Calculated properties

Task: estimate the r²SCAN result for La6MgSi2 in P-62m, #189.
Answer: volume per atom 30.9 Å³/atom

Q: What does r²SCAN give for Ag2IrO4 in P2/m, #10?
A: The calculated density is 6.65 g/cm^3, the energy relative to the most stable decomposition products is 46 meV per atom, the atomisation energy per atom is 3.92 eV atom⁻¹ and the density of states at the Fermi energy is 0.16 per eV per atom.

Q: What does r²SCAN give for Ne63Tl in Fm-3m, #225 (remark: the magnetic order is undecided)?
A: The net magnetic moment μ is 0.02 Bohr magnetons per atom.

Q: What does r²SCAN give for Li2BaPt3 (20-21) in P6/mmm, #191?
A: The WF is 2.99 eV.

Q: What does vdW-DF3-opt2 give for HfTe3 in P2_1/m, #11?
A: The net magnetic moment μ is 0.00 Bohr magnetons per atom.

Task: estimate the derived from HSE06, and from the study of self-trapping (r2SCAN, with the carrier's self-interaction removed), with any spin-orbit correction result for BiZrO4 in P-1.
Answer: calculated band gap (including any spin-orbit correction) minus the self-trapped electron level depth 0.92 eV

Task: estimate the r²SCAN result for scheelite-type PrAsO4.
Answer: ΔEf -2.56 eV atom⁻¹

Q: What does r²SCAN give for Sr3In4O9 in R32, #155?
A: The ΔEf is -2.24 eV atom⁻¹.

Task: estimate the r2SCAN+rVV10 result for Zr3WN6 in Cmc2_1, #36.
Answer: ΔEf -1.48 eV atom⁻¹

Q: What does HSE06 give for Ca23SnGe4O32 in Amm2, #38?
A: The calculated band gap Eg is 2.07 eV.

Task: estimate the HSE06 result for Ba3BiP in P2_1/c, #14.
Answer: calculated band gap Eg 1.11 eV

Task: estimate the r²SCAN result for AgP in F-43m, #216.
Answer: ΔEf 0.61 eV atom⁻¹